Calculated properties

Cs3Br2Cl [P-3m1] | PET-OMAD-S (machine-learned potential) | bulk modulus K 16 GPa
tetragonal HfRuPdSi2 [I-4m2, no. 119] | PET-OMat-S (machine-learned potential) | bulk modulus K 181 GPa
trigonal InGaN2 [P3m1, no. 156] | DFT-PBEsol | bulk modulus K 155 GPa
tetragonal ZrTi2HfN4 [P4mm, no. 99] | DFT-PBEsol | bulk modulus K 272 GPa
trigonal HfNbCN [P3m1, no. 156] | PET-MAD-S 1.6 (machine-learned potential) | bulk modulus K 271 GPa
orthorhombic Pt2TeS [Fmmm, no. 69] | PET-OMAD-S (machine-learned potential) | bulk modulus K 97 GPa
cubic HfNiGe [F-43m, no. 216] | DFT-PBE | bulk modulus K 144 GPa
tetragonal RhAgCu2 [P4/mmm, no. 123] | DFT-PBEsol | bulk modulus K 180 GPa